Calculated properties

| crystal | symmetry | case | method | remark | result |
|---|---|---|---|---|---|
| B2 LuZn | Pm-3m | - | LDA+SOC | - | DOS within ~0.2 eV of E_F 0.905 states/eV per atom; Fermi velocity averaged over the Fermi surface 3.683 10⁵ m/s |
| CaF2-type platinum dialuminide | - | biaxially strained by +2.4% in the (110) plane, cell otherwise fixed | GGA-PBEsol | - | DOS within ~0.2 eV of E_F 0.404 states/eV per atom; Fermi velocity averaged over the Fermi surface 9.726 10⁵ m/s; polarization-averaged intraband plasma energy 7.830 eV; bulk resistivity × MFP, directional mean 8.394 10⁻¹⁶ Ω m²; energy relative to the unstrained structure 17.86 meV atom⁻¹; half-trace of the in-plane stress tensor (compression negative) 6.574 GPa |
| cubic MgSc | Pm-3m | constrained to the MgLa lattice | r2SCAN meta-GGA | - | DOS within ~0.2 eV of E_F 1.247 states/eV per atom; Fermi velocity averaged over the Fermi surface 3.667 10⁵ m/s; polarization-averaged intraband plasma energy 3.929 eV; bulk resistivity × MFP, directional mean 13.36 10⁻¹⁶ Ω m² |
| HfZr2CN2 | P-3m1 | - | r2SCAN meta-GGA | - | DOS within ~0.2 eV of E_F 0.270 states/eV per atom; modulus of rigidity (Hill average) 172.5 GPa; Young's modulus (Voigt–Reuss–Hill average) 420.2 GPa; C11 476.3 GPa; C12 128.5 GPa; C13 145.9 GPa |
| HfWC | P3m1 | - | GGA-PBEsol | - | DOS within ~0.2 eV of E_F 0.363 states/eV per atom; Fermi velocity averaged over the Fermi surface 2.249 10⁵ m/s; modulus of rigidity (Hill average) 114.7 GPa; Young's modulus (Voigt–Reuss–Hill average) 298.0 GPa; C11 438.1 GPa; C12 160.6 GPa |
| beta-LiPb | Pm-3m | - | GGA-PBEsol | - | DOS within ~0.2 eV of E_F 0.339 states/eV per atom; Fermi velocity averaged over the Fermi surface 14.19 10⁵ m/s; modulus of rigidity (Hill average) 14.80 GPa; Young's modulus (Voigt–Reuss–Hill average) 39.08 GPa; C11 51.97 GPa; C12 28.46 GPa |
| orthorhombic CuIrW2 | Pmm2 | - | DFT-LDA | - | DOS within ~0.2 eV of E_F 0.644 states/eV per atom; Fermi velocity averaged over the Fermi surface 4.061 10⁵ m/s |
| NiAs-type nickel monosulfide | - | - | TPSS | - | DOS within ~0.2 eV of E_F 0.648 states/eV per atom; Fermi velocity averaged over the Fermi surface 3.364 10⁵ m/s |
| tetragonal Al5MoTi2 | P4/mmm | - | RPBE | doubtful: the average over energy may be far from the value at the Fermi level itself, and can even change the other way | DOS within ~0.2 eV of E_F 0.589 states/eV per atom |
| D022 tantalum trialuminide | - | - | PW91 | - | DOS within ~0.2 eV of E_F 0.152 states/eV per atom; Fermi velocity averaged over the Fermi surface 3.461 10⁵ m/s |
| Ag | Fm-3m | -0.75% biaxial strain in the (001) plane | revPBE | doubtful | DOS within ~0.2 eV of E_F 0.272 states/eV per atom |
| Pt2Si | I4/mmm | - | GGA-PBEsol | - | DOS within ~0.2 eV of E_F 0.249 states/eV per atom; Fermi velocity averaged over the Fermi surface 10.55 10⁵ m/s; polarization-averaged intraband plasma energy 7.220 eV; Drude plasma frequency for light polarized in the basal plane 6.024 eV; intraband plasma frequency ω_p (E ∥ c) 9.154 eV; bulk resistivity × MFP, directional mean 10.92 10⁻¹⁶ Ω m² |